First-principles data

Within transition-state theory on optB88-vdW//r²SCAN+rVV10, the reaction [CH3O3S]* + HfCp(NMe2)3 → NMe2* + [CH3O3S]Hf(C5H5)(NMe2)2* (HfCp(NMe2)3 = (cyclopentadienyl)tris(dimethylamido)hafnium) at a full inhibitor layer of methanesulfonic acid (bound by MeSO3H → CH3SO3* + ½ H2; 6.1 per nm²), less one molecule per cell, on bare W(110) (1.48 nm² cell, gas at 10 Pa) (remark: not checked against measurements; a lower path may exist; from a constrained structure, not a true saddle; with estimated vibrations) is found to have a log10 of the rate constant of the reaction from the adsorbed state in s⁻¹ (250 °C) of -47.1.

The reaction O-H* + RuO4 → O-RuO3(OH)* at a full inhibitor layer of (dimethylamino)trimethylsilane (bound by SiMe3(NMe2) + H* → SiC3H9* + C2H7N; 2.8 per nm²) on amorphous SiO2 with 4.1 OH per nm² (1.45 nm² cell, gas at 10 Pa) was studied in transition-state theory on optB88-vdW//r²SCAN+rVV10 (remark: not checked against measurements; one patch of a glass that a learned potential made; the slab has a lower form; with estimated vibrations), where its log10 of the rate constant of the reaction from the adsorbed state in s⁻¹ (250 °C) equals -5.7.

The reaction O-H* + Hf(NMe2)4 → O-Hf(NMe2)3* + HNMe2 (Hf(NMe2)4 = tetrakis(dimethylamido)hafnium) at a full inhibitor layer of bis(dimethylamino)dimethylsilane (bound by SiMe2(NMe2)2 + H* → SiC4H12N* + C2H7N; 2.0 per nm²), less one molecule per cell, on β-Si3N4(0001) with 6.0 OH and 6.0 NH per nm² (1.50 nm² cell, gas at 10 Pa) was studied in transition-state theory on HSE06-D3(BJ)//r²SCAN+rVV10 (remark: not checked against measurements; an unconfirmed saddle; the slab has a lower form; with estimated vibrations), where its log10 of the rate constant of the reaction from the adsorbed state in s⁻¹ (250 °C) equals 11.4, its log10 of the reverse rate constant in s⁻¹ (250 °C) equals 9.6 and its log10 of the reaction probability per collision (250 °C) equals 0.0.

Within transition-state theory on HSE06-D3(BJ)//r²SCAN+rVV10, the reaction O-H* + Hf(MeCp)2Me(OMe) → O-Hf(MeCp)2(OMe)* + CH4 (Hf(MeCp)2Me(OMe) = methoxo(methyl)bis(methylcyclopentadienyl)hafnium) at a full inhibitor layer of aniline (bound by aniline + OH* → C6H6N* + H2O; 4.2 per nm²) on a-HfO2 with a surface OH coverage of 6.7 per nm² (1.19 nm² cell, gas at 10 Pa) (remark: not checked against measurements; a surface atom is drawn up, over an unknown barrier; from a constrained structure, not a true saddle; one patch of a glass that a learned potential made; with estimated vibrations) is found to have a log10 of the rate constant of the reaction from the adsorbed state in s⁻¹ (250 °C) of -25.9.

Within transition-state theory on rev-vdW-DF2//r²SCAN+rVV10, the reaction [C4H11O3P]* + Ru(chd)(CO)3 → [C4H11O3P]Ru(chd)(CO)2* + CO (Ru(chd)(CO)3 = tricarbonyl(1,3-cyclohexadiene)ruthenium) at a full inhibitor layer of butylphosphonic acid (bound by BuPO3H2 → PC4H10O3* + ½ H2; 5.7 per nm²) on clean (0001) facet of Ru (1.57 nm² cell, gas at 10 Pa) (remark: not checked against measurements; from a constrained structure, not a true saddle; the reference layer relaxed to a lower form; with estimated vibrations) is found to have a log10 of the rate constant of the reaction from the adsorbed state in s⁻¹ (250 °C) of -66.2.

Within transition-state theory on rev-vdW-DF2//r²SCAN+rVV10, the reaction HfCl4 → HfCl4* (between the inhibitors) at a full inhibitor layer of ethanol (bound by EtOH → C2H5O* + ½ H2; 6.7 per nm²), less one molecule per cell, on clean (100) surface of TiN (1.78 nm² cell, gas at 10 Pa) (remark: not checked against measurements; from a constrained structure, not a true saddle; the top may be a constrained point on the way into the layer; with estimated vibrations) is found to have a log10 of the rate constant of the reaction from the adsorbed state in s⁻¹ (250 °C) of 9.1.

Within transition-state theory on optB88-vdW//r²SCAN+rVV10, the reaction O-H* + RuO4 → O-RuO3(OH)* on a-Al2O3 with a surface OH coverage of 7.2 per nm² (1.11 nm² cell, gas at 10 Pa) (remark: r2SCAN+rVV10 missed its lab check on sticking probabilities; includes a surface proton's move; one patch of a glass that a learned potential made; other bonds change too; the slab has a lower form; with estimated vibrations) is found to have a log10 of the rate constant of the reaction from the adsorbed state in s⁻¹ (250 °C) of 0.7.